DFT results

r²SCAN gives C substituting for O in baddeleyite-type HfO2 (charge +4, on the O site with 3 Hf at 2.04 to 2.14 Å, atom: Hf with 6 O at 2.07 to 2.22 Å and 1 C at 2.38 Å, 2.2 Å from the defect) a Bader charge of Hf (ground state) of 2.60 e and a change in the Bader charge of Hf (from the perfect crystal) of -0.05 e.
r2SCAN on r2SCAN+rVV10 geometries predicts that a Hf atom (in CHCl2HfO2; bonded to 2 O and 2 Cl, and to 2 O of the surface) of the adsorbed product of the step O-HfCl3* + HCOOH → O-HfCl2(O2CH)* + HCl (earlier: HfCl4 binds at O-H and loses Cl as HCl) on α-cristobalite SiO2(101) with 4.9 single silanols per nm² (coverage 0.61 per nm²) (remark: the product may have lower forms) has a Bader charge of Hf (ground state) of 2.55 e, a Bader charge of Hf (with the core hole, counting its charge) of 2.64 e and an adsorbate's gain of Bader electrons with the core hole (which overstates the charge transfer) of 0.30.
r2SCAN on r2SCAN+rVV10 geometries gives a Hf atom (bonded to 4 Br, and to 4 Ru of the surface) of intact adsorbed HfBr4 on uncovered (0001) face of ruthenium (coverage 0.99 per nm²) a Bader charge of Hf (ground state) of 1.74 e, a Bader charge of Hf (with the core hole, counting its charge) of 1.39 e and an adsorbate's gain of Bader electrons with the core hole (which overstates the charge transfer) of 1.19.
r²SCAN predicts that the F–Mg complex (F_O–Mg_Hf) in HfZrO4 [Pc, monoclinic] (polar orthorhombic phase, Hf and Zr in alternate (001) planes, charge -1, on the O site with 2 Hf at 2.04 to 2.13 Å and 1 Zr at 2.17 Å) has a Bader charge of Hf (one atom 3.0 Å from the defect's centre) of 2.66 e, a Bader charge of O (mean over 3 atoms 3.2 Å from the defect's centre) of -1.33 e, a Bader charge of O (one atom 3.4 Å from the defect's centre) of -1.34 e, a Bader charge of Zr (one atom 3.4 Å from the defect's centre) of 2.65 e, a Bader charge of O (mean over 2 atoms 3.5 Å from the defect's centre) of -1.34 e and a Bader charge of Hf (one atom 3.8 Å from the defect's centre) of 2.65 e.
r²SCAN gives a Hf atom (bonded to 6 O at 2.03 to 2.38 Å and 1 Cl at 2.64 Å; bonded to the added Cl; 3.5 Å into the amorphous HfO2 from the electrode's outer plane) at interstitial Cl (2.3 Å into the amorphous HfO2 from the electrode's outer plane) in a stack of amorphous HfO2 between TiN(001) electrodes with 5.2 more O per nm² (remark: one small model of the interface; the stack has a lower, rebuilt form; includes a wider rearrangement of the stack) a Bader charge of Hf (ground state) of 2.70 e and a gain of electrons on the atom with a core hole (in the bands within about 1 eV of the Fermi level) of 0.20.